First-principles data

When the (100) facet of monoclinic Sr₂O₅I (space group C2, no. 5) (4.5 Å thick film) is calculated with r²SCAN, the density of states within about 0.2 eV of the Fermi energy is 0.340 states/eV per atom.

We ran r2SCAN-L on the (110) facet of tetragonal Y₃AuZn₂ (space group P4/mmm, no. 123) (10.0 Å thick film) and found that its density of states within about 0.2 eV of the Fermi energy is 0.833 states/eV per atom.

We ran MS-PBEl on the (001) facet of orthorhombic HfTi₂Sb (space group Cmcm, no. 63) (5.9 Å thick film) and found that its density of states within about 0.2 eV of the Fermi energy is 1.344 states/eV per atom.

We ran HSE on Y2FeIrGa4 (space group Amm2) (remark: not the ground state) and found that its density of states within about 0.2 eV of the Fermi energy is 0.364 states/eV per atom, its spin polarization near the Fermi level is -14.32 % and its maximum atom-resolved spin moment is 3.093 Bohr magnetons.

We ran HISS+SOC on the (10-10) surface of ThNiAl (space group P-62m) (6.0 Å film) and found that its density of states within about 0.2 eV of the Fermi energy is 0.565 states/eV per atom.

We ran r²SCAN on a (110) film of W₂IrRh (≈8-Å-thick layer) and found that its density of states within about 0.2 eV of the Fermi energy is 0.944 states/eV per atom.

When tetragonal Dy₂Pd₂Cd (space group P4/mbm, no. 127) is calculated with rMS-RPBEl, the density of states within about 0.2 eV of the Fermi energy is 1.625 states/eV per atom, the spin polarization near the Fermi level is -68.78 % and the maximum atom-resolved spin moment is 4.550 Bohr magnetons.

When the (110) facet of tetragonal Cr₃Ru (space group P4/mmm, no. 123) (8.0 Å thick film) is calculated with TM (remark: doubtful), the density of states within about 0.2 eV of the Fermi energy is 1.086 states/eV per atom, the spin polarization near the Fermi level is 26.01 % and the maximum atom-resolved spin moment is 2.927 Bohr magnetons.

We ran GGA-PBEsol on the (010) surface of TaAu5 (space group Amm2) (4.2 Å film) and found that its density of states within about 0.2 eV of the Fermi energy is 0.578 states/eV per atom.

When a sheet of NbMoSe3Te (space group Pmn21) (1 layer) is calculated with vdW-DF-cx, the density of states within about 0.2 eV of the Fermi energy is 0.843 states/eV per atom.

We ran GGA-PBEsol on the (110) surface of Ni3Te2Se4 (space group C2/m) (7.2 Å film) and found that its density of states within about 0.2 eV of the Fermi energy is 0.577 states/eV per atom.

We ran DFT-LDA on the (001) facet of orthorhombic Ti₂MoC₃ (space group Pnma, no. 62) (9.1 Å thick film) and found that its density of states within about 0.2 eV of the Fermi energy is 0.401 states/eV per atom.